Li2In3SbO8 (P4_332) / HSE06 / calculated minimum vertical gap between the valence and conduction bands 3.84 eV / calculated electronic band gap E_g with SOC included 3.85 eV
ZnAl2O4 spinel (Fd-3m), (100) surface / band alignment in G0W0 (on r²SCAN's bands) / G0W0 ionization potential 8.39 eV / G0W0 electron affinity of the most stable surface 1.13 eV
Sc2CoP (Amm2) / r2SCAN / heat of formation -0.96 eV atom⁻¹
AgCuGa2O4 (P-6m2), neutral vacant O site / r2SCAN / vacancy-induced change in total magnetic moment 0.00 μB
Ac2MnO5 (Pnma) / r²SCAN+rVV10 / shear modulus 77 GPa / modulus of elasticity in tension 194 GPa
beta-Ca2SiO4 (P2_1/c), neutral vacant O site / r²SCAN with the RPA's correction / RPA-corrected oxygen vacancy formation energy 6.08 eV
Ba2BiSbO6 (R-3), (10-14) surface / r²SCAN+rVV10 / ionization potential 5.50 eV
Nb4W2Mo3 (I4/mmm) / r2SCAN / mass per unit volume 11.41 g/cm^3 / signed distance to the hull of all other phases (positive above) 1 meV atom⁻¹ / atomization energy per atom 6.61 eV atom⁻¹ / density of states at the Fermi energy 0.53 per eV per atom